Crystal	Symmetry	Functional	Result
Mg3InGa8	P3m1	r2SCAN	resistivity times mean free path along worst axis 19.1 ×10⁻¹⁶ Ω m²
Sc5PtAl4	P4/mmm	r2SCAN	resistivity times mean free path along worst axis 37.8 ×10⁻¹⁶ Ω m²
Y3Se	P-6m2	r²SCAN+rVV10	resistivity times mean free path along worst axis 106 ×10⁻¹⁶ Ω m²
VCoPt14	P4/mmm	r2SCAN	resistivity times mean free path along worst axis 10.2 ×10⁻¹⁶ Ω m²; spin polarisation of current 1 %